DFT results

Task: estimate the DFT-r2SCAN result for PbBiO5P (P-1, No. 2).
Answer: distance to the next valence band 0.02 eV

Task: estimate the r2SCAN+rVV10 result for DyLa2K3Te6 (C2/m, No. 12).
Answer: distance to the next valence band 0.00 eV

Q: What does r2SCAN+rVV10 give for C6H4CdNO5P (P2_1/c, No. 14)?
A: The distance to the next valence band is 0.10 eV.

Q: What does DFT-r2SCAN give for Ag3B6O10I (Pnma, No. 62)?
A: The distance to the next valence band is 0.00 eV.